Computed values

crystal, space group, system, theory, remark, result
Mg₅Pt₆Au, Immm, -, r²SCAN, -, gold electric field gradient (Vzz) -10.7 ×10²¹ V/m²; asymmetry parameter of the electric field gradient at Au 0.18; magnitude of e²qQ/h at the Au site 142 MHz; highest Au NQR frequency 71.3 MHz
amorphous Zr₃₂Ti₂₄Ni₁₅B₂₉, -, -, r²SCAN, a learned potential made the glass; the density missed its lab check, elastic modulus 114.407 GPa; mean coordination by solid-angle shells 11.383; mean bond length by solid-angle shells 2.729 Å
La₂ZrS₅, Pnma, -, r2SCAN+SOC, -, 600 K thermoelectric power (TEP) without doping 113 μV K⁻¹
KNb3O8, Cmcm, "F on O's site, site 8f at 0 0.43 0.56, in the growth that favours it most", r2SCAN with HSE06 band edges, further charges may be stable, defect formation energy at mid-gap -1.14 eV
rhombohedral lanthanum aluminate, -, Sr–Ca defect pair (Sr_La–Ca_La), HSE, -, total magnetic moment in charge state -2 0 μ_B
"In₀.₁₈₇₅Al₀.₈₁₂₅N/Al₀.₃₁₂₅Ga₀.₆₈₇₅N heterostructure, pseudomorphic on GaN(0001)", -, -, HSE06+SOC, this method failed a lab check: barrier for holes, valence-band offset (In₀.₁₈₇₅Al₀.₈₁₂₅N minus Al₀.₃₁₂₅Ga₀.₆₈₇₅N) -0.154 eV
AuIrS₂, P2/c, recoil-free γ-ray resonance absorption by iridium-193, r²SCAN, -, quadrupole splitting (QS) at the Ir site 2.16 mm/s; iridium electric field gradient (Vzz) 13.7 ×10²¹ V/m²; asymmetry parameter of the electric field gradient at Ir 0.33
Pb(001) on top of TiN(001), -, -, r2SCAN+rVV10, -, wetting angle θ 40 °
Mn4P6ON12, I-43m, at 300 K, r²SCAN, -, percent of lattice heat conduction due to interband phonon tunneling 1
Ti2FeIr2AuAl2, P-4m2, -, r2SCAN+SOC, -, iron orbital moment m_orb for S ∥ c 0.021 μ_B; m_orb(Fe) for M ∥ a 0.024 μ_B
ordered Hg₀.₂₅Zn₀.₇₅O, Pmn2₁, -, HSE06+SOC, -, ni at 600 K 2.9e+14 cm^-3
TaCoNi₂, I4/mmm, -, r2SCAN+SOC, -, magnetocrystalline anisotropy constant 0.44 MJ/m³; magnetocrystalline anisotropy energy 0.13 meV per magnetic atom